Task: estimate the B2GP-PLYP-D3(BJ)//ωB97X-D3(BJ) result for the gas-phase dissociative electron attachment e⁻ + WO2(NMe2)2 → WO(NMe2)2⁻ + O (remark: not checked against measurements).
Answer: 0 K thermochemical threshold energy 7.12 eV